Calculated properties

Si(100)-(2×1):Cl with one Cl per dimer atom, etch step (*Si)2SnCl2 + Cl2(g) → (*Si)SnCl3 + *SiCl (Cl2 breaking the Sn-Si back bond; once the site has reacted with 1 Cl2; Sn in place of the reacting Si atom), 1.18 nm² cell
functional: r2SCAN+rVV10
remark: includes the strain of a crowded layer; other bonds change too
ΔE_ZPE for forming the product from the separated reactants: 0.04 eV

Si(110) surface with its remaining dangling bonds terminated by H, reaction Br* + H* → HBr(g) (recombinative desorption) at two top atoms that face each other across a trough (Ge-Br and Ge-H), 1.25 nm² cell
functional: r2SCAN+rVV10
zero-point vibrational contribution to the energy of reaction to the separated products: -0.08 eV

Ge(100)-(2×1), with one F on each dimer atom, etch step (*Ge)2GeF2 + Br(g) → (*Ge)GeBrF2 + *Ge• (Br• breaking the Ge-Ge back bond; once the site has reacted with 1 F2), 1.28 nm² cell
functional: r2SCAN+rVV10
remark: a structure isn't fully relaxed; its electronic state is in doubt; without the halogen atom's spin-orbit coupling
reaction ZPE change, ΔZPE_rxn (product minus separated reactants): 0.01 eV